DFT results

* MnHf2N4 [Fd-3m]: r2SCAN volumetric mass density 9.10 g/cm3, formation energy ΔE_cp relative to the most competing phases 320 meV per atom, crystal binding energy relative to isolated atoms 6.11 eV per atom, density of states at the Fermi level 0.32 per eV per atom
* CsRb2Sc2AlF12 [P-1]: r2SCAN volumetric mass density 3.48 g/cm3, formation energy ΔE_cp relative to the most competing phases 19 meV per atom, crystal binding energy relative to isolated atoms 5.14 eV per atom
* CdGaAlSiP₄ [I4̄]: r2SCAN volumetric mass density 3.60 g/cm3, formation energy ΔE_cp relative to the most competing phases 40 meV per atom, crystal binding energy relative to isolated atoms 3.64 eV per atom
* Ge-III: r2SCAN volumetric mass density 5.77 g/cm3, formation energy ΔE_cp relative to the most competing phases 177 meV per atom, crystal binding energy relative to isolated atoms 3.70 eV per atom; vs observed: density 5880 kg/m³ (γ, tP12, metastable, decompressed from high pressure); Ge (Fd-3m): cohesive energy 3.86 eV per atom (0 K)
* Mn₅RhIr₄Pd [P4/nmm]: r2SCAN volumetric mass density 13.77 g/cm3, formation energy ΔE_cp relative to the most competing phases 22 meV per atom, crystal binding energy relative to isolated atoms 5.35 eV per atom, density of states at the Fermi level 0.57 per eV per atom
* Nb₁₄C₆NTe₇Se₇ [P3]: r2SCAN+rVV10 volumetric mass density 7.27 g/cm3, formation energy ΔE_cp relative to the most competing phases 39 meV per atom, crystal binding energy relative to isolated atoms 5.98 eV per atom, density of states at the Fermi level 0.25 per eV per atom
* GdBi₃₀CrSe₄₀S₈ [P1]: r2SCAN+rVV10 volumetric mass density 7.00 g/cm3, formation energy ΔE_cp relative to the most competing phases 110 meV per atom, crystal binding energy relative to isolated atoms 3.13 eV per atom
* TaNbReIn [P4/nmm]: r2SCAN volumetric mass density 12.82 g/cm3, formation energy ΔE_cp relative to the most competing phases 146 meV per atom, crystal binding energy relative to isolated atoms 6.25 eV per atom, density of states at the Fermi level 0.64 per eV per atom
* Mg₂RhAl [P6₃/mmc]: r2SCAN volumetric mass density 4.25 g/cm3, formation energy ΔE_cp relative to the most competing phases 70 meV per atom, crystal binding energy relative to isolated atoms 3.62 eV per atom, density of states at the Fermi level 0.59 per eV per atom
* HfTa₂C₂ [Immm]: r2SCAN volumetric mass density 13.70 g/cm3, formation energy ΔE_cp relative to the most competing phases 87 meV per atom, crystal binding energy relative to isolated atoms 8.26 eV per atom, density of states at the Fermi level 0.28 per eV per atom
* CaFeHfSb₂(PO₄)₆ [R3]: r2SCAN+U volumetric mass density 3.94 g/cm3, formation energy ΔE_cp relative to the most competing phases 19 meV per atom
* ternary skutterudite Rh₂Ge₃Se₃: r2SCAN volumetric mass density 6.92 g/cm3, formation energy ΔE_cp relative to the most competing phases -57 meV per atom, crystal binding energy relative to isolated atoms 4.31 eV per atom; vs observed: RhGe1.5Se1.5 (alloy, skutterudite-type): density 7.03 g/cm³ (298 K, X-ray diffraction)
* Sc₂Hf₃N₆ [C2/m]: r2SCAN volumetric mass density 8.54 g/cm3, crystal binding energy relative to isolated atoms 7.02 eV per atom
* LiCa₃SbO₆ [R3̄c]: r2SCAN volumetric mass density 4.16 g/cm3, formation energy ΔE_cp relative to the most competing phases -18 meV per atom, crystal binding energy relative to isolated atoms 5.15 eV per atom
* Ca₃Ga₂P₄ [Pnnm]: r2SCAN volumetric mass density 3.21 g/cm3, formation energy ΔE_cp relative to the most competing phases -7 meV per atom, crystal binding energy relative to isolated atoms 3.89 eV per atom; vs observed: Ca3Ga2P4 (monoclinic, C2/c): density 3.174 g/cm³ (single crystal, 200 K, X-ray density)
* CeCu4Cd [F-43m]: r2SCAN volumetric mass density 8.82 g/cm3, formation energy ΔE_cp relative to the most competing phases -1 meV per atom, crystal binding energy relative to isolated atoms 3.61 eV per atom, density of states at the Fermi level 0.64 per eV per atom
* Cu₃Pt₃Ru₄Ir₂O₂₄ [Cmmm]: r2SCAN volumetric mass density 8.59 g/cm3, formation energy ΔE_cp relative to the most competing phases 10 meV per atom, crystal binding energy relative to isolated atoms 4.64 eV per atom, density of states at the Fermi level 0.42 per eV per atom
* CaIn₂S₄ [Pnma]: r2SCAN+rVV10 volumetric mass density 3.83 g/cm3, formation energy ΔE_cp relative to the most competing phases 2 meV per atom, crystal binding energy relative to isolated atoms 4.08 eV per atom; vs observed: CaIn2S4 (spinel, Fd-3m): density 4.1 g/cm³
* Na₂BaHgTe₂ [P3̄m1]: r2SCAN+rVV10 volumetric mass density 5.56 g/cm3, formation energy ΔE_cp relative to the most competing phases 54 meV per atom, crystal binding energy relative to isolated atoms 2.91 eV per atom
* Zn₃In₂GaAs₃Te₃ [Pmm2]: r2SCAN+rVV10 volumetric mass density 5.63 g/cm3, formation energy ΔE_cp relative to the most competing phases 18 meV per atom, crystal binding energy relative to isolated atoms 2.95 eV per atom
* RaSrWO₅ [Pnma]: r2SCAN volumetric mass density 8.06 g/cm3, formation energy ΔE_cp relative to the most competing phases 26 meV per atom, crystal binding energy relative to isolated atoms 6.08 eV per atom
* ZnGe₂F₆ [Pmn2₁]: r2SCAN+rVV10 volumetric mass density 4.23 g/cm3, formation energy ΔE_cp relative to the most competing phases 53 meV per atom, crystal binding energy relative to isolated atoms 4.02 eV per atom
* Li8Ge2TeSe7 [Pmn21]: r2SCAN+rVV10 volumetric mass density 3.52 g/cm3, formation energy ΔE_cp relative to the most competing phases 10 meV per atom, crystal binding energy relative to isolated atoms 3.40 eV per atom
* Pb₂₆SiS₂₇ [R3m]: r2SCAN+rVV10 volumetric mass density 7.37 g/cm3, formation energy ΔE_cp relative to the most competing phases 31 meV per atom, crystal binding energy relative to isolated atoms 3.74 eV per atom